Computed values

compound	symmetry	system	method	result
K₃MoCr₂H₁₂	No. 11	-	a learned potential, on a structure that the potential relaxed and DFT didn't	mean atomic volume of the structure optimised with a machine-learned potential and not with DFT 11.44 Å³/atom; ΔEf with both energy and relaxation from an ML potential instead of DFT -0.048 eV atom⁻¹; energy relative to competing phases from a machine-learning potential, on a geometry optimized with the potential but not with DFT 78 meV/atom
Cu₂AgP₂	No. 63	-	r²SCAN+rVV10	calculated density 5.89 g/cm3; formation energy with respect to competing phases 278 meV/atom; E_coh 3.54 eV atom⁻¹; density of states at the Fermi energy 0.26 per eV per atom
ZrZnBi2	C2/m	-	r²SCAN+rVV10	E_form -0.23 eV atom⁻¹
LiMn₂Ga	No. 225	(110) face	r2SCAN	surface energy per unit area 1.28 J/m2
RhBi2	P-1	(100) surface	r²SCAN+rVV10	workfunction 3.86 eV
ZnBe₄Te₅	No. 119	-	r²SCAN+rVV10	E_form -0.46 eV atom⁻¹
TaSiO4	C2/m	-	r2SCAN	E_form -2.87 eV atom⁻¹
Sr₂Mo₂O₅	No. 139	-	r2SCAN	volume 13.6 Å³/atom